Computed values

Sb_S (site 2 of 3) in Hf3Sn2S3Se7 (space group P3m1) (1-in-9 replacement) was studied in r2SCAN+D3(BJ)-ATM, where its substitution energy equals 3.6 eV.
Si_Cr in cubic Laves phase TiCr2 (1-in-16 replacement) was studied in DFT (LDA) (remark: doubtful: it includes the strain energy of another functional's geometry), where its substitution energy equals -1.3 eV.
Within SevenNet-l3i5 (machine-learned potential), Zr_Ta (site 1 of 4) in Ta15W (space group Pm-3m) (1-in-30 replacement) is found to have a substitution energy of 0.4 eV.
Within DFT (r2SCAN), Al_Ga (site 3 of 3) in InGa5Sb6 (space group P-4m2) (1-in-10 replacement) is found to have a substitution energy of -0.1 eV.
Within DFT (r2SCAN), As substituting for Se (site 2 of 3) in TiMo3S5Se3 (space group Cm) (1 in 6) (remark: doubtful: it includes the strain energy of another functional's geometry) is found to have a substitution energy of 1.6 eV.
Cs_Ba in rock-salt barium polonide (1-in-16 replacement) was studied in r2SCAN+D3(BJ)-ATM, where its substitution energy equals 2.9 eV.
Sb_Pb in PbHg3Te4 (space group P-43m) (1-in-4 replacement) was studied in DFT (PBEsol) (remark: doubtful), where its substitution energy equals 0.8 eV.
Within mBEEF, Zn_Al (next to 1 As and 3 P) in Al6P5As (space group C222) (1-in-24 replacement) (remark: doubtful: it includes the strain energy of another functional's geometry) is found to have a substitution energy of 2.0 eV.
Within MACE-MPA-0 (machine-learned potential), I_Br (site 1 of 2) in KSr2InBr6 (space group R3) (1-in-18 replacement) is found to have a substitution energy of 0.6 eV.
Within DFT (r2SCAN), Sc_Zr (site 2 of 2) in ZrMoN2 (space group R-3) (1-in-12 replacement) is found to have a substitution energy of -0.3 eV.
Hf_Zr in Zr4NiCu (space group I422) (1-in-16 replacement) was studied in r2SCAN+SOC (remark: doubtful: it includes the strain energy of another functional's geometry), where its substitution energy equals 0.0 eV.
W_Cd in cadmium(II) selenide (space group Fm-3m) (1-in-16 replacement) was studied in DFT (PBEsol) (remark: doubtful: a missing or small moment may come from starting with too little spin, or none), where its substitution energy equals 2.3 eV.